Q: What does PBE0-D3(BJ)/SMD//B3LYP-D4 give for the aqueous cleavage of the Si-H bond of SiH-H on an edge of a ten-atom cage cut from silicon and capped with H, as on a (100) face (a cluster model of silicon) by acid hydrolysis with H3O⁺ (explicit solvation by 3 extra waters, 1 molar etchant, direct channel, not via an adduct) (remark: this method missed its lab check; probably too high, as the hydronium must stay beside the bond)?
A: The free energy of activation ΔG_act (25 °C, max. rise from reactants or any prior minimum) is 128.9 kJ mol⁻¹ and the log10 of the per-bond transition state theory rate in s⁻¹ at 25 °C in 1 M etchant is -9.8.